a regular O atom near the interface of amorphous HfO2 on amorphous InGaZn4O7, 0.2 Å into the amorphous HfO2 from interface 1, total charge +1, reaction: O-H → H on another O, sought towards the channel's middle; HISS + transition-state theory with a kT/h prefactor (remark: one path at one site in one model; not checked against measurements); log₁₀ of the forward reaction rate (s⁻¹) including zero-point energy at 125 °C 8.0; log₁₀ of the forward reaction rate (s⁻¹) including zero-point energy at 400 °C 10.2; base-10 logarithm of the reverse rate constant (s⁻¹) including zero-point energy at 125 °C 9.3; base-10 logarithm of the reverse rate constant (s⁻¹) including zero-point energy at 400 °C 11.0
vacant O site near the junction of GeO₂ with the (001) surface of Ge, 2.1 Å into the amorphous GeO2 from interface 1, total charge 0, reaction: Ge-Ge + H2 → Ge-H + H-Ge; r2SCAN + transition-state theory with a kT/h prefactor (remark: one path at one site in one model; may include a change elsewhere in the stack; not checked against measurements); log₁₀ of the forward reaction rate (s⁻¹) including zero-point energy at 125 °C -19.0; log₁₀ of the forward reaction rate (s⁻¹) including zero-point energy at 400 °C -5.7; base-10 logarithm of the reverse rate constant (s⁻¹) including zero-point energy at 125 °C -10.7; base-10 logarithm of the reverse rate constant (s⁻¹) including zero-point energy at 400 °C -0.8
a Si dangling bond (backed by three C) near the interface of SiO2 on the polar faces of 4H-SiC (model 2), 0.7 Å into the 4H-SiC from interface 1, the Si face, (0001), of 4H-SiC against SiO2, total charge 0, reaction: Si• + H2 → Si-H + H; r2SCAN+rVV10 + transition-state theory with a kT/h prefactor (remark: one path at one site in one model; the same calculation in HSE06 missed its lab check); log₁₀ of the forward reaction rate (s⁻¹) including zero-point energy at 125 °C 7.6; log₁₀ of the forward reaction rate (s⁻¹) including zero-point energy at 400 °C 10.0
Si dangling bond bonded to two O atoms and one Si atom near the interface between SiO₂ and Si(001) in model 2, 0.9 Å into the amorphous SiO2 from interface 1, total charge 0, reaction: Si• + H2 → Si-H + H; HISS + transition-state theory with a kT/h prefactor (remark: one path at one site in one model; an end point may not be fully relaxed; the same calculation in HSE06 missed its lab check); log₁₀ of the forward reaction rate (s⁻¹) including zero-point energy at 125 °C 3.6; log₁₀ of the forward reaction rate (s⁻¹) including zero-point energy at 400 °C 7.6